Crystal & System & Method & Si(central)–O(leaving) bond length [Å] & Imaginary frequency magnitude [cm⁻¹] \\
\hline
second transition state in the aqueous cleavage of the Si-O bond of Si(OH)3-OHf(OH)3 (a cluster model of a silicate of Hf) by F⁻ & 3 further explicit waters, etchant at 1 mol/L, associative path; at this point: 2 H transfers & B3LYP-D4/C-PCM & 1.771 & 725 \\
fifth transition state in the aqueous cleavage of the Si-O bond of Si(OH)F2-OSi(OH)3 (a cluster model of SiO2) by two HF & 3 further explicit waters, etchant at 1 mol/L, its parts already together, associative path; at this point: Si-O breaks & B3LYP-D4/C-PCM & 3.045 & 45 \\